Formula; Case; Functional; Remark; Energy relative to the polar Pca21 phase [meV per formula unit]
vacancy-compensated La-doped Hf0.75Zr0.25O2 (monoclinic, P21/c) with 6.25% La on cation sites and 1.56% vacancies on O sites; unstressed, disorder represented by a single Hf23Zr7La2O63 quasirandom cell; r²SCAN+rVV10; not checked against measurements; -14.0
P21/c HfO2 with N and H substituting for 1.56% and 1.56% of the anions respectively; variable-cell relaxation to zero stress, Hf32O62NH supercell; r²SCAN+rVV10; not checked against measurements; -51.9
vacancy-compensated Ho-doped HfO2 (monoclinic, P21/c) with 18.8% Ho on cation sites and 4.69% vacancies on O sites; unstressed, disorder represented by a single Hf26Ho6O61 quasirandom cell; r²SCAN+rVV10; "not checked against measurements; the polar phase is strongly distorted"; -1.1
orthorhombic Hf0.5Zr0.5O2 (Pbcn, nonpolar) doped with 3.12 cation% La and 1.56 anion% H; unstressed, disorder represented by a single Zr16Hf15LaO63H quasirandom cell; HSE06 on r²SCAN+rVV10 geometries; not checked against measurements; 25.5